AgCd30CmTe24S8 (space group Cm)
functional: r²SCAN+rVV10
remark: the magnetic order is undecided
largest atomic moment: 6.69 μB
magnetisation: 0.04 T
lead of parallel spins over the best other order: 0.0 meV per magnetic atom

(0001)-oriented NaTi2TaN4 surface (space group P63/mmc)
functional: DFT-r2SCAN
work function: 2.56 eV

ScCuSb (space group R3m)
functional: DFT-r2SCAN
volume: 20.0 Å³ per atom

SrCu2O2 (space group I41/amd)
functional: DFT-HSE06
computed least direct gap: 3.19 eV
experimental value: band gap 3.3 eV (tetragonal, direct)